First-principles data

C20H17NO (P-1) was studied in r²SCAN+rVV10, where its minimum carbon–hydrogen bond distance d_min equals 1.08 Å, its minimum carbon–oxygen bond distance d_min equals 1.22 Å, its minimum carbon–nitrogen bond distance d_min equals 1.33 Å and its nearest-neighbour C–C distance equals 1.39 Å.
sodium cerium sulfide (Na2CeS3) (C2/m) was studied in r2SCAN meta-GGA, where its energy separation ΔE to the next valence band equals 0.00 eV.